According to r²SCAN+rVV10, WF6 adsorbed on α-cristobalite SiO2(101) with 4.9 Si-H per nm² (coverage 0.61 per nm², intact) has a min. nonbonded d(W···O), W in adsorbate, O in surface of 3.84 Å and a largest change in tungsten-fluorine bond length on adsorption of 0.002 Å.

According to RPBE//rev-vdW-DF2, the reaction Rh(hfac)(CO)2* → Rh(CO)2* + hfac* on Rh(111) precovered with 11.4 Al per nm² (1.57 nm² cell, hfac: hexafluoroacetylacetonate) (remark: the layer has a lower arrangement that the search missed; the surface itself rearranges; the search may have missed a lower arrangement of the layer; it binds differently on the clean surface) has a TS energy shift, covered minus clean surface, gas-referenced of -3.34 eV.

At the DD-RSH-CAM level, a Na substitutional on Ga (Na_Ga) in corundum-type Ga2O3 (remark: this charge state isn't settled) shows a r_min(Na–O), charge state q = +4 of 2.04 Å and a displacement of Na from the lattice site in charge state +4 of 0.41 Å.

At the r²SCAN level, the Nb vacancy on the Nb/Si-terminated (11-20) surface of C40 NbSi2 (ideal cut, lowest-energy termination) (remark: not checked against measurements; this ideal face wouldn't be stable in equilibrium) shows a 300 °C effective formation energy referred to the bulk crystal at stoichiometry of 0.32 eV.

At the DD-PBE0 on HSE06 geometries level, Si on In's site next to a vacancy of P in zinc-blende InP in F-43m (charge +1, spin 1/2, about Cs symmetry) shows a sum of In atomic spin populations of 0.18 electrons, a sum of P atomic spin populations of 0.33 electrons and a sum of Si atomic spin populations of 0.49 electrons.

At the harmonic transition-state theory on r²SCAN+rVV10//rev-vdW-DF2 level, the reaction MoF6* → MoF5* + F* on Mo(110) precovered with 3.6 CH3 per nm² (1.12 nm² cell) (remark: the same calculation in rev-vdW-DF2 missed its lab check on clean surfaces' barriers; any barrier to entering the layer is left out; the saddle is mainly another motion than the bond's breaking; may be too fast, as any rise to the separated fragments isn't counted; further bonds break past the saddle) shows a log10(reaction probability per collision from the gas) at 300 °C, site blocking by the layer ignored of 0.0.

At the r²SCAN+rVV10 level, a rearranged OH-bearing amorphous Ta2O5 surface at an adsorbed HCl coverage of 0.8 nm⁻² (1.27 nm² cell) (remark: from a provisional projection; one patch of a glass that a learned potential made; the starting surface has a lower form) shows an initial-state average ICOHP of the back bonds to O left unbroken, for surface Ta that gains 1 added Cl neighbors of -6.71 eV and an avg. ICOHP (Ta–O back bonds, intact), after modification, surface Ta bound to 1 added Cl of -5.87 eV.

At the HSE level, interstitial O near the Si2N2O/Si(001) interface (1.8 Å into the Si from interface 2, bonded to 2 Si at charge 0, bonded to 2 Si at charge -2) (remark: one site in one model; a metastable level; this method missed its lab check) shows an E − Ev of Si for the vertical -1 → -2 transition of 0.95 eV, a reorganisation energy released in charge state -2 after vertical charge transition from -1 of 0.29 eV and a mass-weighted displacement ΔQ between charge states -1 and -2 of 1.7 amu^½ Å.